First-principles data

- La₃MoO₆ [R-3], (10-11) facet, outermost layer half a plane of Mo, subsurface O: r2SCAN+U E − E_VBM of occupied surface states 0.15 eV, unoccupied surface-state position below the conduction band edge 1.22 eV, mean in-plane tensile surface stress -0.9 N/m
- BaW2TeO9 [P21], (001) surface, ending in O over Te: DFT (r2SCAN) E − E_VBM of occupied surface states 0.17 eV, mean in-plane tensile surface stress 0.6 N/m
- inverse spinel magnesium ferrite [Imma], (001) facet, outermost layer half a plane of Fe₂O₄, subsurface Fe: r2SCAN+U E − E_VBM of occupied surface states 0.67 eV, mean in-plane tensile surface stress 0.1 N/m
- La₃VO₅(OH)₃ [P2₁/m], (001) facet, outermost layer 2 O, subsurface OH₃: r2SCAN+U E − E_VBM of occupied surface states 0.13 eV, mean in-plane tensile surface stress 1.7 N/m
- MnInAlTe₄ [I-4], (100) facet, outermost layer half a plane of Te, subsurface MnInAl: r2SCAN+rVV10 E − E_VBM of occupied surface states 0.52 eV, mean in-plane tensile surface stress 0.0 N/m
- Ba2MgB2S6 [C2/m], (100) surface, ending in S over Ba: DFT (r2SCAN) E − E_VBM of occupied surface states 0.25 eV, mean in-plane tensile surface stress 0.9 N/m
- SrTiSi2O7 [Cmcm], (010) surface, ending in Sr over 4 O: DFT (r2SCAN) E − E_VBM of occupied surface states 0.25 eV, mean in-plane tensile surface stress -0.9 N/m
- SrSeO₃ (strontium selenite) [P2₁/m], (10-1) facet, outermost layer Se, subsurface 2 O: DFT (r2SCAN) E − E_VBM of occupied surface states 0.14 eV, mean in-plane tensile surface stress 0.1 N/m
- paracostibite cobalt antimony sulfide, (010) facet, outermost layer Sb, subsurface Co: DFT (r2SCAN) E − E_VBM of occupied surface states 0.24 eV, unoccupied surface-state position below the conduction band edge 0.13 eV, mean in-plane tensile surface stress 0.8 N/m
- titanium dioxide(B) [C2/m], (110) facet, outermost layer O, subsurface O and Ti: DFT (r2SCAN) E − E_VBM of occupied surface states 0.25 eV, mean in-plane tensile surface stress 2.3 N/m
- Bi3AsS6 [P21/m], (10-2) surface, ending in S over S and BiAsS2: r2SCAN+rVV10 E − E_VBM of occupied surface states 0.32 eV, unoccupied surface-state position below the conduction band edge 0.10 eV, mean in-plane tensile surface stress -0.2 N/m
- BiScO4 [Cmmm], (311) surface, ending in O over O and BiSc: DFT (r2SCAN) E − E_VBM of occupied surface states 0.53 eV, mean in-plane tensile surface stress -0.3 N/m
- Bi₆IrO₁₂ [R-3], (10-11) facet, outermost layer half a plane of BiO, subsurface half a plane of O, half a plane of O, half a plane of BiO and BiO: DFT (r2SCAN) E − E_VBM of occupied surface states 0.19 eV, unoccupied surface-state position below the conduction band edge 0.20 eV, mean in-plane tensile surface stress 1.2 N/m
- Ca₂BiVO₆ [Cmc2₁], (130) facet, outermost layer CaO, subsurface O: DFT (r2SCAN) E − E_VBM of occupied surface states 0.29 eV, mean in-plane tensile surface stress -0.3 N/m
- rock-salt rubidium fluoride [Fm-3m], (210) facet, outermost layer half a plane of RbF, subsurface RbF: DFT (r2SCAN) E − E_VBM of occupied surface states 0.45 eV, mean in-plane tensile surface stress 0.3 N/m
- Ga₂GeO₅ [Pnnm], (110) facet, outermost layer 2 O, subsurface half a plane of Ga₂Ge₂O₂ and O: DFT (r2SCAN) E − E_VBM of occupied surface states 1.47 eV, mean in-plane tensile surface stress 1.4 N/m